DFT results

- Hf$_2$ZrNbO$_8$ (space group Amm2, no. 38), ε_[100] = -0.75%, uniaxial: PBE (remark: doubtful) mean density of states in a window of roughly ±0.4 eV centred on E$_F$ 0.305 states/eV per atom
- TaSiC$_2$ (space group P3m1, no. 156), P3m1 ordering, 38% unlike pairs: PBEsol (remark: doubtful: the average over energy may be far from the value at the Fermi level itself, and can even change the other way) mean density of states in a window of roughly ±0.4 eV centred on E$_F$ 0.321 states/eV per atom
- Y3Al2 (space group P42/mnm), -1.2% uniaxial strain along [001]: LDA mean density of states in a window of roughly ±0.4 eV centred on E$_F$ 1.171 states/eV per atom, elastic strain energy 0.949 meV per atom, uniaxial normal stress (compression negative) -1.006 GPa
- Hf$_2$WMo$_3$N$_6$ (space group P3m1, no. 156): WC mean density of states in a window of roughly ±0.4 eV centred on E$_F$ 0.362 states/eV per atom